Calculated properties

Compound & Symmetry & Case & observed & Theory & Remark & Result \\
\hline
monoclinic Mg$_{6}$SeTe$_{5}$ & C2/m, no. 12 & - & - & HSE12 & - & modulus of rigidity (Hill average) 35.22 GPa; Young's modulus (Voigt–Reuss–Hill average) 86.50 GPa; highest zone-center phonon frequency of the computed cell 295.2 cm-1; alloy formation enthalpy from the Fm$\bar{3}$m parent compounds MgSe and MgTe 14.58 meV atom⁻¹; ν$_{VRH}$ 0.228; longitudinal acoustic velocity (polycrystalline average) 4.581 km/s \\
(010) orthorhombic CdKSnTe$_{4}$Tl surface & I222, no. 23 & 12.6-Å-thick slab & - & HISS & - & conduction band minimum below the vacuum level 4.01 eV \\
monoclinic Hf$_{3}$NiSi$_{3}$ & C2/m, no. 12 & cobalt dopant on a nickel site (Co$_{\mathrm{Ni}}$), 1/6 substitution & - & r2SCAN & - & electronic DOS in a window of about ±0.4 eV centered on the Fermi energy 0.430 states/eV per atom \\
rhombohedral Hf$_{3}$N$_{8}$Y$_{5}$ & R$\bar{3}$m, no. 166 & - & - & TM & - & electronic DOS in a window of about ±0.4 eV centered on the Fermi energy 0.192 states/eV per atom \\
Au3Cu & P63/mmc & - & Au3Cu (phase not stated): formation enthalpy = -16.1 kJ/mol (298 K) & HSE06 & doubtful: it includes the strain energy of another functional's geometry & ΔE$_{f}$ -0.04 eV atom⁻¹ \\
monoclinic tantalum tetrachloride & C2/m, no. 12 & neutral chlorine vacancy (V$_{\mathrm{Cl}}$) (site 1 of 3), 40 atoms per supercell & - & r²SCAN+rVV10 & - & net spin magnetization integrated over the cell 1 μB; largest single-site spin moment (m$_{max}$) 0.189 μB \\
Mn2Pd3Au6 & C2/m & (001) surface, 9.8 Å film & - & optB86b-vdW & - & magnetic moment 0.84 μB/atom \\
IrAl3 & P63/mmc & (0001) surface, 15.5 Å film & - & PBEsol & - & γ$_{surf}$ 1.62 J/m2 \\
(100) orthorhombic AlAsInSb surface & Pmmn, no. 59 & 12.5-Å-thick slab & - & LDA & doubtful & electronic DOS in a window of about ±0.2 eV centered on the Fermi energy 0.346 states/eV per atom \\
tetragonal Co$_{4}$MnPt$_{4}$ & I4/mmm, no. 139 & - & - & HSE06 & - & computed energy gap 0.00 eV \\
(11$\bar{2}$0) rhombohedral palladium(II) selenide surface & R3m, no. 160 & 10.6-Å-thick slab & - & PET-MAD-S 1.6 (machine-learned potential) & - & γ$_{surf}$ 0.36 J/m2 \\
cubic Co$_{7}$Ge$_{6}$Hf$_{4}$ & Im$\bar{3}$m, no. 229 & vanadium dopant on a cobalt site (6-fold site), 1/14 substitution & - & HSEsol & - & electronic DOS in a window of about ±0.4 eV centered on the Fermi energy 0.287 states/eV per atom \\
trigonal CoFe$_{4}$Mn & P3m1, no. 156 & - & - & r2SCAN & - & volume per atom 10.0 Å³/atom \\
Y2CuCo3Ge4 & P-4m2 & neutral Cu-on-Co antisite (4-fold site), 30-atom cell & - & PBEsol & - & avg. 1NN radial relaxation around the defect (+ outward, − inward) 0.065 Å; largest displacement magnitude among host-lattice atoms 0.065 Å \\
(11$\bar{2}$0) trigonal Co$_{2}$NiRu$_{3}$ surface & P3m1, no. 156 & 7.9-Å-thick slab & - & LDA & doubtful: it includes the strain energy of another functional's geometry & γ$_{surf}$ 3.55 J/m2 \\
monoclinic CsPdTe & C2/m, no. 12 & - & - & PBEsol & - & electronic DOS in a window of about ±0.2 eV centered on the Fermi energy 0.407 states/eV per atom; modulus of rigidity (Hill average) 7.39 GPa; Young's modulus (Voigt–Reuss–Hill average) 18.78 GPa; ν$_{VRH}$ 0.271; longitudinal acoustic velocity (polycrystalline average) 1.997 km/s; transverse sound velocity v$_{t}$ of the polycrystalline aggregate 1.120 km/s \\
CaLaCo4 & F-43m & Sr substituting for Ca, 1 in 4 & - & PBEsol & - & electronic DOS in a window of about ±0.4 eV centered on the Fermi energy 1.362 states/eV per atom; near-E$_{F}$ spin polarization -53.29 %; net spin magnetization integrated over the cell 12.38 μB; largest single-site spin moment (m$_{max}$) 0.928 μB \\
(010) orthorhombic BiInSe$_{3}$ surface & Pnma, no. 62 & 6.1-Å-thick slab & - & BLYP & doubtful: it includes the strain energy of another functional's geometry & γ$_{surf}$ 0.27 J/m2 \\
Ti3CrN4 & R-3m & (11-20) surface, 7.4 Å film & - & PBEsol & doubtful: the result may have an error that comes from the set-up or the analysis & largest single-site spin moment (m$_{max}$) 1.816 μB \\
(110) cubic Cs$_{2}$F$_{6}$GaRb surface & Fm$\bar{3}$m, no. 225 & 9.7-Å-thick slab & - & PBEsol & - & computed minimum direct band gap 5.261 eV \\
(100) orthorhombic Au$_{2}$Ba$_{2}$Sn surface & Immm, no. 71 & 4.8-Å-thick slab & - & HSE06 & - & ionization potential (IP) 2.66 eV \\
(100) tetragonal KNa$_{2}$O$_{4}$V surface & I$\bar{4}$2m, no. 121 & 11.5-Å-thick slab & - & vdW-DF-cx & - & conduction band minimum below the vacuum level 2.22 eV \\
tetragonal MgPt$_{8}$ & I4/mmm, no. 139 & - & - & PBEsol & - & bulk modulus B$_{0}$ 254 GPa \\
orthorhombic Al$_{2}$Ba$_{3}$GeSi & Imm2, no. 44 & - & - & HSE06 & - & computed energy gap 0.00 eV \\